Relaxed structures from a DFT study of these cases:
- the reaction Al* + THF(g) → Al(THF)* at a top Al atom (originally bonded to 3 F and 3 O) on fluorinated α-Al2O3(0001), with 10.2 F per nm²
- the reaction Al(THF)* + 3 F* → Al vacancy + AlF3(THF)(g) at a top Al atom (originally bonded to 3 F and 3 O) on fluorinated α-Al2O3(0001), with 10.2 F per nm²
- the reaction Al* + 3 F* → Al vacancy + AlF3(g) at a top Al atom (originally bonded to 3 F and 3 O) on fluorinated α-Al2O3(0001), with 10.2 F per nm²
- the reaction Al* + 3 F* + THF(g) → Al vacancy + AlF3(THF)(g) at a top Al atom (originally bonded to 3 F and 3 O) on fluorinated α-Al2O3(0001), with 10.2 F per nm²
- a top Al atom (originally bonded to 3 F and 3 O) carrying 1 THF on fluorinated α-Al2O3(0001), with 10.2 F per nm²

They can include metastable forms and reference structures, such as a clean host or a free molecule. Learned potentials proposed many of the starting structures, and made any amorphous part.

A slab (Al56C4F28H8O71), relaxed in r2SCAN+rVV10 with the first 42 atoms held:
167
Lattice="12.5758 0 0 -6.2879 10.891 0 0 0 30" pbc="T T F"
F 8.126 1.446 6.001
F 3.639 3.002 6.001
F -0.848 4.56 6
F 7.23 6.113 6.001
F 2.74 7.672 6
F -1.755 9.225 6
F 6.331 10.783 6
Al 0.031 0.167 7.603
Al 8.114 1.724 7.604
Al 3.624 3.28 7.603
Al -0.867 4.836 7.604
Al 7.217 6.391 7.604
Al 2.726 7.947 7.604
Al -1.766 9.503 7.603
F 8.436 0.029 8.319
F 3.944 1.584 8.319
F -0.547 3.14 8.318
F 7.538 4.697 8.318
F 3.046 6.253 8.318
F -1.445 7.808 8.318
F 6.639 9.364 8.318
O 11.106 0.622 8.385
O 1.325 1.072 8.357
O 6.614 2.178 8.385
O 9.409 2.628 8.357
O 2.123 3.734 8.385
O 4.918 4.184 8.357
O -2.368 5.29 8.385
O 0.427 5.74 8.357
O 5.716 6.846 8.385
O -4.065 7.295 8.357
O 1.225 8.402 8.385
O 4.02 8.852 8.357
O -3.267 9.957 8.384
O -0.472 10.407 8.357
Al 5.508 1.033 9.221
Al 1.017 2.589 9.221
Al 9.102 4.145 9.221
Al 4.61 5.701 9.221
Al 0.118 7.257 9.221
Al -4.372 8.813 9.221
Al 3.712 10.369 9.221
Al 2.665 0.472 9.543
Al 10.745 2.025 9.545
Al 6.255 3.581 9.544
Al 1.765 5.137 9.54
Al -2.728 6.692 9.543
Al 5.359 8.25 9.541
Al 0.866 9.807 9.543
O 4.29 0.106 10.468
O 6.815 0.521 10.489
O 9.607 0.898 10.472
O -0.202 1.665 10.469
O 2.321 2.084 10.486
O 5.12 2.454 10.464
O 7.883 3.222 10.469
O 10.406 3.635 10.487
O 0.627 4.012 10.467
O 3.386 4.783 10.458
O 5.918 5.197 10.479
O 8.712 5.567 10.469
O -1.101 6.333 10.468
O 1.421 6.75 10.489
O 4.22 7.127 10.466
O 6.986 7.89 10.468
O -3.067 8.306 10.49
O -0.27 8.679 10.469
O 2.493 9.445 10.47
O 5.018 9.861 10.488
O -4.759 10.235 10.468
Al 0.017 0.01 11.292
Al 8.092 1.567 11.307
Al 3.611 3.128 11.296
Al -0.885 4.674 11.291
Al 7.199 6.23 11.294
Al 2.709 7.79 11.293
Al -1.778 9.346 11.295
Al 5.376 1.032 11.829
Al 0.892 2.584 11.821
Al 8.957 4.137 11.827
Al 4.478 5.702 11.811
Al -0.012 7.253 11.819
Al -4.501 8.81 11.818
Al 3.576 10.368 11.821
O 11.153 0.512 12.631
O 3.857 1.692 12.632
O 6.675 2.059 12.621
O 2.171 3.625 12.632
O 4.688 4.063 12.614
O -2.323 5.177 12.629
O 2.967 6.367 12.646
O 5.765 6.742 12.621
O -1.527 7.916 12.649
O 1.275 8.294 12.632
O -3.218 9.851 12.64
O 8.357 0.133 12.671
O 1.107 0.927 12.655
O 9.188 2.481 12.654
O -0.623 3.248 12.652
O 7.448 4.8 12.66
O 0.204 5.596 12.653
O 8.291 7.152 12.651
O 3.799 8.712 12.652
O 6.565 9.474 12.651
O -0.694 10.264 12.66
Al 2.753 0.581 13.59
Al 10.809 2.124 13.573
Al 6.284 3.661 13.614
Al 1.841 5.23 13.569
Al -2.662 6.79 13.571
Al 5.426 8.347 13.57
Al 0.931 9.903 13.59
Al 12.469 0.01 13.881
Al 7.939 1.558 13.909
Al 3.506 3.115 13.895
Al -1.013 4.666 13.882
Al 7.066 6.22 13.882
Al 2.585 7.78 13.884
Al -1.913 9.345 13.888
F 5.078 2.656 14.646
O 2.375 1.979 14.734
O 10.46 3.529 14.736
O 5.964 5.108 14.745
O 1.478 6.637 14.734
O -3.011 8.195 14.743
O 5.078 9.755 14.733
O 6.864 0.404 14.782
F 9.533 1.009 14.82
O -0.424 1.519 14.763
O 7.672 3.08 14.769
F 0.546 4.122 14.818
O 3.166 4.637 14.758
F 8.638 5.683 14.81
O -1.328 6.177 14.762
F 4.147 7.236 14.8
O 6.763 7.742 14.753
F -0.329 8.753 14.768
O 2.278 9.287 14.778
F -4.841 10.345 14.822
O -2.213 10.847 14.795
Al 0.874 2.43 15.502
Al 8.958 3.989 15.505
Al 4.46 5.532 15.518
Al -0.029 7.079 15.487
Al -4.526 8.65 15.49
Al 3.578 10.213 15.49
Al 5.401 0.63 15.767
F 5.2 1.803 16.927
O -0.674 10.157 17.034
F 0.854 2.649 17.121
F 8.964 4.242 17.12
F 4.418 5.848 17.119
F -0.052 7.308 17.111
F -4.541 8.886 17.111
F 3.555 10.449 17.111
H 1.271 9.485 17.321
H -2.629 10.569 17.638
H 7.27 0.3 17.773
C 0.591 10.173 17.812
H -2.081 8.884 17.871
C -1.807 9.934 17.964
C 0.191 9.759 19.21
H 0.216 8.673 19.3
C -1.244 10.277 19.32
H 5.028 0.467 19.47
H 0.859 10.193 19.953
H -1.808 9.798 20.119

A slab (Al56C4F28H8O71), relaxed in r2SCAN+rVV10 with the first 42 atoms held:
167
Lattice="12.5758 0 0 -6.2879 10.891 0 0 0 30" pbc="T T F"
F 8.126 1.446 6.001
F 3.639 3.002 6.001
F -0.848 4.56 6
F 7.23 6.113 6.001
F 2.74 7.672 6
F -1.755 9.225 6
F 6.331 10.783 6
Al 0.031 0.167 7.603
Al 8.114 1.724 7.604
Al 3.624 3.28 7.603
Al -0.867 4.836 7.604
Al 7.217 6.391 7.604
Al 2.726 7.947 7.604
Al -1.766 9.503 7.603
F 8.436 0.029 8.319
F 3.944 1.584 8.319
F -0.547 3.14 8.318
F 7.538 4.697 8.318
F 3.046 6.253 8.318
F -1.445 7.808 8.318
F 6.639 9.364 8.318
O 11.106 0.622 8.385
O 1.325 1.072 8.357
O 6.614 2.178 8.385
O 9.409 2.628 8.357
O 2.123 3.734 8.385
O 4.918 4.184 8.357
O -2.368 5.29 8.385
O 0.427 5.74 8.357
O 5.716 6.846 8.385
O -4.065 7.295 8.357
O 1.225 8.402 8.385
O 4.02 8.852 8.357
O -3.267 9.957 8.384
O -0.472 10.407 8.357
Al 5.508 1.033 9.221
Al 1.017 2.589 9.221
Al 9.102 4.145 9.221
Al 4.61 5.701 9.221
Al 0.118 7.257 9.221
Al -4.372 8.813 9.221
Al 3.712 10.369 9.221
Al 2.665 0.472 9.543
Al 10.745 2.025 9.544
Al 6.255 3.581 9.544
Al 1.765 5.137 9.54
Al -2.728 6.692 9.543
Al 5.359 8.25 9.54
Al 0.866 9.807 9.542
O 4.29 0.106 10.469
O 6.814 0.521 10.489
O 9.608 0.899 10.472
O -0.202 1.665 10.47
O 2.321 2.084 10.486
O 5.12 2.453 10.464
O 7.883 3.222 10.468
O 10.406 3.635 10.487
O 0.627 4.012 10.467
O 3.386 4.783 10.458
O 5.918 5.197 10.48
O 8.712 5.567 10.47
O -1.101 6.333 10.469
O 1.421 6.75 10.489
O 4.22 7.127 10.466
O 6.986 7.891 10.468
O -3.067 8.307 10.491
O -0.27 8.679 10.469
O 2.492 9.446 10.469
O 5.018 9.861 10.488
O -4.759 10.235 10.469
Al 0.017 0.01 11.293
Al 8.092 1.567 11.306
Al 3.611 3.128 11.296
Al -0.885 4.674 11.291
Al 7.199 6.23 11.293
Al 2.709 7.79 11.292
Al -1.778 9.346 11.295
Al 5.376 1.033 11.829
Al 0.893 2.583 11.821
Al 8.957 4.137 11.827
Al 4.478 5.701 11.811
Al -0.012 7.253 11.819
Al -4.501 8.811 11.819
Al 3.576 10.369 11.82
O 11.154 0.513 12.631
O 3.858 1.69 12.635
O 6.675 2.061 12.62
O 2.171 3.623 12.632
O 4.688 4.062 12.614
O -2.323 5.178 12.63
O 2.967 6.367 12.645
O 5.764 6.742 12.62
O -1.529 7.915 12.65
O 1.274 8.294 12.631
O -3.219 9.851 12.644
O 8.358 0.134 12.669
O 1.107 0.927 12.656
O 9.189 2.482 12.654
O -0.623 3.249 12.651
O 7.448 4.8 12.66
O 0.204 5.596 12.653
O 8.291 7.153 12.651
O 3.798 8.713 12.652
O 6.564 9.474 12.651
O -0.695 10.264 12.66
Al 2.754 0.58 13.594
Al 10.81 2.125 13.573
Al 6.284 3.662 13.614
Al 1.842 5.229 13.568
Al -2.664 6.788 13.573
Al 5.424 8.347 13.569
Al 0.931 9.904 13.589
Al 12.468 0.01 13.881
Al 7.942 1.561 13.907
Al 3.507 3.114 13.896
Al -1.012 4.667 13.883
Al 7.064 6.22 13.88
Al 2.584 7.78 13.884
Al -1.913 9.343 13.889
F 5.079 2.659 14.649
O 2.377 1.977 14.736
O 10.461 3.53 14.735
O 5.963 5.109 14.745
O 1.48 6.635 14.732
O -3.015 8.194 14.746
O 5.076 9.755 14.733
O 6.866 0.408 14.775
F 9.533 1.008 14.818
O -0.423 1.519 14.763
O 7.674 3.081 14.77
F 0.548 4.122 14.817
O 3.166 4.636 14.757
F 8.638 5.685 14.808
O -1.327 6.179 14.764
F 4.145 7.237 14.8
O 6.759 7.741 14.752
F -0.333 8.751 14.769
O 2.274 9.286 14.778
F -4.842 10.346 14.823
O -2.21 10.841 14.804
Al 0.875 2.429 15.503
Al 8.96 3.992 15.504
Al 4.458 5.532 15.517
Al -0.023 7.079 15.487
Al -4.533 8.651 15.488
Al 3.574 10.21 15.491
Al 5.409 0.623 15.77
F 5.205 1.795 16.93
O -0.603 10.158 17.034
F 0.854 2.651 17.121
F 8.975 4.254 17.117
F 4.403 5.844 17.119
F -0.036 7.308 17.112
F -4.562 8.884 17.11
F 3.548 10.456 17.111
H -2.163 8.832 17.388
H 7.408 0.318 17.567
H 1.187 9.438 17.795
H -2.492 10.533 17.835
C -1.759 9.724 17.856
C 0.577 10.332 17.914
C -1.187 9.488 19.237
H -0.833 8.46 19.324
C -0.013 10.466 19.295
H 5.925 0.596 19.455
H -1.934 9.672 20.007
H 0.713 10.212 20.065

A slab (Al56C4F28H8O71), relaxed in r2SCAN+rVV10 with the first 42 atoms held:
167
Lattice="12.5758 0 0 -6.2879 10.891 0 0 0 30" pbc="T T F"
F 8.126 1.446 6.001
F 3.639 3.002 6.001
F -0.848 4.56 6
F 7.23 6.113 6.001
F 2.74 7.672 6
F -1.755 9.225 6
F 6.331 10.783 6
Al 0.031 0.167 7.603
Al 8.114 1.724 7.604
Al 3.624 3.28 7.603
Al -0.867 4.836 7.604
Al 7.217 6.391 7.604
Al 2.726 7.947 7.604
Al -1.766 9.503 7.603
F 8.436 0.029 8.319
F 3.944 1.584 8.319
F -0.547 3.14 8.318
F 7.538 4.697 8.318
F 3.046 6.253 8.318
F -1.445 7.808 8.318
F 6.639 9.364 8.318
O 11.106 0.622 8.385
O 1.325 1.072 8.357
O 6.614 2.178 8.385
O 9.409 2.628 8.357
O 2.123 3.734 8.385
O 4.918 4.184 8.357
O -2.368 5.29 8.385
O 0.427 5.74 8.357
O 5.716 6.846 8.385
O -4.065 7.295 8.357
O 1.225 8.402 8.385
O 4.02 8.852 8.357
O -3.267 9.957 8.384
O -0.472 10.407 8.357
Al 5.508 1.033 9.221
Al 1.017 2.589 9.221
Al 9.102 4.145 9.221
Al 4.61 5.701 9.221
Al 0.118 7.257 9.221
Al -4.372 8.813 9.221
Al 3.712 10.369 9.221
Al 2.664 0.472 9.543
Al 10.745 2.024 9.545
Al 6.254 3.58 9.545
Al 1.765 5.137 9.54
Al -2.728 6.692 9.542
Al 5.358 8.25 9.541
Al 0.866 9.807 9.542
O 4.289 0.108 10.467
O 6.814 0.522 10.488
O 9.607 0.899 10.473
O -0.202 1.664 10.471
O 2.321 2.083 10.488
O 5.119 2.454 10.465
O 7.881 3.222 10.47
O 10.406 3.634 10.487
O 0.627 4.01 10.467
O 3.386 4.784 10.458
O 5.918 5.199 10.481
O 8.712 5.566 10.469
O -1.101 6.33 10.467
O 1.423 6.749 10.488
O 4.221 7.127 10.466
O 6.985 7.89 10.469
O -3.068 8.306 10.487
O -0.27 8.677 10.465
O 2.494 9.446 10.47
O 5.018 9.862 10.489
O -4.761 10.235 10.468
Al 0.017 0.01 11.296
Al 8.092 1.566 11.307
Al 3.61 3.129 11.297
Al -0.885 4.672 11.29
Al 7.202 6.23 11.293
Al 2.709 7.791 11.293
Al -1.779 9.346 11.289
Al 5.374 1.03 11.832
Al 0.891 2.582 11.822
Al 8.955 4.135 11.827
Al 4.48 5.705 11.81
Al -0.012 7.251 11.816
Al -4.503 8.81 11.817
Al 3.575 10.368 11.823
O 11.153 0.513 12.635
O 3.862 1.694 12.641
O 6.67 2.061 12.624
O 2.17 3.622 12.634
O 4.687 4.067 12.615
O -2.326 5.174 12.629
O 0.203 5.592 12.647
O 2.971 6.367 12.649
O 5.761 6.748 12.629
O 8.289 7.15 12.648
O -1.531 7.911 12.637
O 1.277 8.291 12.622
O -3.219 9.85 12.631
O 8.353 0.134 12.667
O 1.106 0.929 12.66
O 9.185 2.483 12.657
O -0.625 3.246 12.656
O 7.447 4.802 12.662
O 3.801 8.71 12.655
O 6.565 9.477 12.653
O -0.695 10.259 12.654
Al 2.758 0.575 13.594
Al 10.804 2.124 13.576
Al 6.28 3.664 13.611
Al 1.837 5.233 13.564
Al -2.658 6.785 13.567
Al 5.429 8.356 13.573
Al 0.93 9.896 13.585
Al 12.466 0.01 13.888
Al 7.929 1.553 13.911
Al 3.512 3.113 13.897
Al -1.013 4.671 13.883
Al 7.07 6.231 13.881
Al 2.577 7.779 13.884
Al -1.92 9.327 13.875
O 2.383 1.975 14.741
F 5.076 2.707 14.681
O 10.462 3.532 14.743
O 5.97 5.119 14.745
O 1.47 6.636 14.723
O -3.019 8.184 14.727
O 5.067 9.758 14.738
O 6.86 0.399 14.78
F 9.527 1.011 14.815
O -0.428 1.521 14.77
O 7.666 3.079 14.769
F 0.542 4.12 14.826
O 3.156 4.637 14.757
F 8.637 5.679 14.819
O -1.325 6.183 14.756
F 4.134 7.232 14.839
O 6.768 7.751 14.762
F -0.33 8.74 14.751
O 2.274 9.286 14.766
F -4.841 10.349 14.817
O -2.217 10.826 14.786
Al 0.874 2.434 15.489
Al 8.956 3.991 15.494
Al 4.452 5.538 15.491
Al -0.027 7.079 15.518
Al -4.511 8.656 15.502
Al 3.558 10.209 15.503
Al 5.436 0.364 15.83
H 6.09 3.483 16.911
F -0.675 10.036 16.947
O 5.049 1.697 17.029
F 0.938 2.633 17.115
F 8.871 4.187 17.119
F 4.465 5.655 17.128
F 0.002 7.156 17.145
F -4.514 8.932 17.114
F 3.533 10.464 17.117
H 3.061 1.226 17.39
C 6.006 2.666 17.623
H 6.968 2.165 17.728
C 3.943 1.447 17.988
H 3.383 3.509 18.171
H 4.225 0.585 18.593
C 3.889 2.74 18.755
C 5.371 3.075 18.941
H 5.535 4.133 19.134
H 3.361 2.622 19.701
H 5.793 2.495 19.763

A slab (Al56C4F28H8O71), relaxed in r2SCAN+rVV10 with the first 42 atoms held:
167
Lattice="12.5758 0 0 -6.2879 10.891 0 0 0 30" pbc="T T F"
F 8.126 1.446 6.001
F 3.639 3.002 6.001
F -0.848 4.56 6
F 7.23 6.113 6.001
F 2.74 7.672 6
F -1.755 9.225 6
F 6.331 10.783 6
Al 0.031 0.167 7.603
Al 8.114 1.724 7.604
Al 3.624 3.28 7.603
Al -0.867 4.836 7.604
Al 7.217 6.391 7.604
Al 2.726 7.947 7.604
Al -1.766 9.503 7.603
F 8.436 0.029 8.319
F 3.944 1.584 8.319
F -0.547 3.14 8.318
F 7.538 4.697 8.318
F 3.046 6.253 8.318
F -1.445 7.808 8.318
F 6.639 9.364 8.318
O 11.106 0.622 8.385
O 1.325 1.072 8.357
O 6.614 2.178 8.385
O 9.409 2.628 8.357
O 2.123 3.734 8.385
O 4.918 4.184 8.357
O -2.368 5.29 8.385
O 0.427 5.74 8.357
O 5.716 6.846 8.385
O -4.065 7.295 8.357
O 1.225 8.402 8.385
O 4.02 8.852 8.357
O -3.267 9.957 8.384
O -0.472 10.407 8.357
Al 5.508 1.033 9.221
Al 1.017 2.589 9.221
Al 9.102 4.145 9.221
Al 4.61 5.701 9.221
Al 0.118 7.257 9.221
Al -4.372 8.813 9.221
Al 3.712 10.369 9.221
Al 2.672 0.476 9.541
Al 10.751 2.032 9.535
Al 6.249 3.583 9.545
Al -2.727 6.693 9.538
Al 5.359 8.246 9.537
Al 0.867 9.806 9.539
Al 1.765 5.133 9.552
O 4.302 0.103 10.472
O 6.816 0.518 10.489
O 9.616 0.905 10.47
O -0.203 1.67 10.466
O 2.325 2.082 10.491
O 5.124 2.451 10.476
O 7.876 3.23 10.452
O 10.414 3.644 10.484
O 0.623 4.01 10.484
O 3.384 4.779 10.466
O 5.913 5.199 10.471
O 8.714 5.573 10.471
O -1.108 6.337 10.469
O 1.419 6.752 10.489
O 4.219 7.126 10.466
O 6.987 7.893 10.459
O -3.061 8.305 10.482
O -0.265 8.683 10.477
O 2.497 9.44 10.466
O 5.019 9.864 10.486
O -4.749 10.241 10.466
Al 0.031 0.015 11.279
Al 8.083 1.577 11.282
Al 3.61 3.123 11.33
Al -0.893 4.689 11.313
Al 7.183 6.233 11.295
Al 2.713 7.775 11.297
Al -1.779 9.342 11.287
Al 5.386 1.043 11.848
Al 0.901 2.604 11.838
Al 8.937 4.188 11.81
Al 4.465 5.689 11.825
Al -0.006 7.239 11.823
Al -4.484 8.797 11.809
Al 3.593 10.353 11.792
O 8.388 0.143 12.635
O 11.197 0.505 12.617
O 9.17 2.537 12.588
O 4.697 4.057 12.624
O 7.425 4.809 12.635
O 0.199 5.595 12.634
O 5.766 6.741 12.612
O 8.306 7.154 12.628
O 1.284 8.299 12.634
O 3.802 8.711 12.649
O 6.582 9.474 12.622
O -3.185 9.842 12.613
O 1.081 0.957 12.662
O 3.872 1.668 12.651
O 6.696 2.043 12.653
O -0.634 3.209 12.696
O 2.191 3.602 12.657
O -2.308 5.132 12.673
O 2.957 6.359 12.664
O -1.508 7.906 12.665
O -0.668 10.275 12.709
Al 10.713 2.09 13.394
Al 2.708 0.544 13.536
Al 5.455 8.327 13.543
Al 0.973 9.9 13.52
Al 6.275 3.671 13.645
Al -2.67 6.767 13.616
Al 1.809 5.193 13.651
Al 8.046 1.627 13.898
Al -0.954 4.645 13.94
Al 7.1 6.234 13.881
Al 2.604 7.773 13.893
Al -1.873 9.307 13.879
Al 6.227 10.852 13.885
Al 3.531 3.1 13.954
F 7.022 0.399 14.708
O 9.673 1.124 14.686
F 5.098 2.735 14.721
F 8.679 5.681 14.692
O 1.485 6.687 14.75
O 6.797 7.772 14.72
O -3.005 8.225 14.74
O 5.088 9.712 14.692
F -2.231 10.793 14.72
O 2.491 1.916 14.766
O 7.689 3.138 14.752
F 0.585 4.267 14.751
O 3.189 4.649 14.778
O 5.993 5.148 14.759
O -1.32 6.182 14.78
F 4.155 7.246 14.817
O 2.287 9.318 14.785
O 10.531 3.463 14.91
F -0.334 8.817 14.856
O -4.81 10.501 14.868
O -0.371 1.397 15.09
Al 3.6 10.331 15.284
Al 4.479 5.548 15.514
Al -0.026 7.098 15.502
Al -4.53 8.771 15.457
Al 8.889 3.981 15.704
Al 1.307 1.215 15.782
Al 10.734 1.946 16.082
F 10.38 0.208 16.808
F 9.207 2.525 16.797
F 8.948 4.992 17.021
H -1.146 4.673 17.098
F 4.41 5.806 17.133
F -0.015 7.201 17.142
F -4.577 8.914 17.098
H 0.549 4.097 17.273
F 1.44 1.283 17.417
O -0.909 2.635 17.527
C -0.464 4.05 17.673
H -0.575 1.004 18.764
C -0.995 2.001 18.864
H 10.522 1.962 19.126
C -0.526 4.305 19.158
H -1.529 4.631 19.44
H 0.186 5.077 19.446
H 0.859 2.709 19.664
C -0.205 2.933 19.749
H -0.506 2.839 20.792

A slab (Al56C4F28H8O71), relaxed in r2SCAN+rVV10 with the first 42 atoms held:
167
Lattice="12.5758 0 0 -6.2879 10.891 0 0 0 30" pbc="T T F"
F 8.126 1.446 6.001
F 3.639 3.002 6.001
F -0.848 4.56 6
F 7.23 6.113 6.001
F 2.74 7.672 6
F -1.755 9.225 6
F 6.331 10.783 6
Al 0.031 0.167 7.603
Al 8.114 1.724 7.604
Al 3.624 3.28 7.603
Al -0.867 4.836 7.604
Al 7.217 6.391 7.604
Al 2.726 7.947 7.604
Al -1.766 9.503 7.603
F 8.436 0.029 8.319
F 3.944 1.584 8.319
F -0.547 3.14 8.318
F 7.538 4.697 8.318
F 3.046 6.253 8.318
F -1.445 7.808 8.318
F 6.639 9.364 8.318
O 11.106 0.622 8.385
O 1.325 1.072 8.357
O 6.614 2.178 8.385
O 9.409 2.628 8.357
O 2.123 3.734 8.385
O 4.918 4.184 8.357
O -2.368 5.29 8.385
O 0.427 5.74 8.357
O 5.716 6.846 8.385
O -4.065 7.295 8.357
O 1.225 8.402 8.385
O 4.02 8.852 8.357
O -3.267 9.957 8.384
O -0.472 10.407 8.357
Al 5.508 1.033 9.221
Al 1.017 2.589 9.221
Al 9.102 4.145 9.221
Al 4.61 5.701 9.221
Al 0.118 7.257 9.221
Al -4.372 8.813 9.221
Al 3.712 10.369 9.221
Al 2.662 0.477 9.537
Al 10.744 2.029 9.541
Al 1.767 5.139 9.54
Al -2.729 6.687 9.537
Al 5.357 8.248 9.542
Al 0.88 9.812 9.539
Al 6.254 3.578 9.555
O -0.206 1.679 10.444
O 4.296 0.106 10.479
O 6.808 0.526 10.494
O 9.616 0.9 10.463
O 2.334 2.084 10.481
O 5.115 2.451 10.487
O 7.873 3.225 10.465
O 10.402 3.646 10.47
O 0.629 4.019 10.472
O 3.383 4.782 10.471
O 5.911 5.196 10.494
O 8.708 5.572 10.471
O -1.098 6.338 10.46
O 1.431 6.753 10.485
O 4.228 7.121 10.474
O 6.99 7.883 10.47
O -3.066 8.302 10.484
O -0.258 8.688 10.469
O 2.502 9.439 10.463
O 5.024 9.855 10.482
O -4.756 10.238 10.475
Al -0.008 0.027 11.297
Al 8.106 1.571 11.315
Al 3.597 3.135 11.308
Al -0.904 4.673 11.294
Al 7.198 6.221 11.309
Al 2.723 7.79 11.301
Al -1.77 9.338 11.259
Al 5.403 1.043 11.847
Al 0.836 2.633 11.812
Al 8.955 4.141 11.827
Al 4.487 5.695 11.835
Al 0.014 7.233 11.804
Al -4.504 8.795 11.796
Al 3.603 10.377 11.826
O 8.358 0.132 12.601
O 11.198 0.498 12.62
O 1.069 0.985 12.579
O 9.186 2.514 12.623
O -0.67 3.247 12.641
O 4.689 4.037 12.637
O -2.319 5.191 12.615
O 0.22 5.595 12.629
O -1.496 7.915 12.626
O 1.289 8.278 12.62
O -3.164 9.842 12.609
O 3.86 1.639 12.698
O 6.684 2.043 12.671
O 2.185 3.566 12.667
O 7.447 4.807 12.672
O 2.977 6.351 12.674
O 5.775 6.755 12.654
O 8.304 7.163 12.664
O 3.814 8.705 12.655
O 6.601 9.476 12.652
O -0.681 10.285 12.728
Al 2.59 0.541 13.351
Al 1.006 9.888 13.525
Al 1.831 5.205 13.602
Al -2.634 6.769 13.555
Al 5.44 8.383 13.58
Al 10.751 2.073 13.704
Al 6.297 3.637 13.662
Al -1.827 9.301 13.839
Al 12.502 0.033 13.937
Al 8.087 1.585 13.925
Al 3.545 3.083 13.935
Al -0.991 4.656 13.868
Al 7.085 6.223 13.904
Al 2.603 7.779 13.91
F 6.961 0.382 14.688
F 0.603 4.124 14.673
O -1.29 6.194 14.734
O -2.944 8.198 14.705
O 2.284 9.314 14.735
O 5.106 9.762 14.746
O -4.683 10.471 14.701
O 9.581 1.076 14.755
O -0.356 1.581 14.771
F 5.074 2.701 14.758
O 7.669 3.089 14.792
O 10.486 3.59 14.77
O 3.166 4.61 14.78
O 5.975 5.125 14.762
F 8.66 5.692 14.816
O 1.487 6.646 14.755
O 6.808 7.757 14.81
F -0.329 8.822 14.817
O 2.462 1.9 14.906
F 4.152 7.227 14.858
F -2.241 10.748 14.906
Al -4.467 8.781 15.285
Al 3.564 10.359 15.432
Al 8.973 3.974 15.526
Al 4.457 5.528 15.51
Al -0.019 7.096 15.508
Al 0.819 2.462 15.71
Al 2.637 0.412 16.083
H 5.742 0.269 16.593
F -3.889 9.582 16.779
F 1.242 1.068 16.89
F 0.772 3.502 17.001
F 8.896 4.26 17.141
F 4.443 5.629 17.15
F -0.139 7.439 17.106
F 3.553 10.317 17.084
H 3.46 3.008 17.165
O 3.899 0.96 17.285
H 5.887 2.922 17.259
C 5.208 0.286 17.54
C 3.915 2.328 17.883
H -1.305 10.168 17.881
C 5.378 2.572 18.159
H 6.965 1.092 18.49
C 5.881 1.182 18.553
H 3.301 2.279 18.781
H 5.513 3.318 18.94
H 5.568 0.925 19.567
